InGaZnO₄ (amorphous), O atom (bonded to 2 In, 1 Ga and 1 Zn; 3.78 Å from the defect) at interstitial H (charge -1; as H on metal; nearest metals Zn at 1.8 Å, Ga at 1.8 Å, In at 2.1 Å, In at 2.7 Å and Zn at 3.1 Å); DFT (r2SCAN) (remark: such values missed their lab check; a learned potential made the glass; usually not the lowest form at this charge); quadrupole coupling C_Q of ¹⁷O: -1.59 MHz; field-gradient asymmetry η: 0.41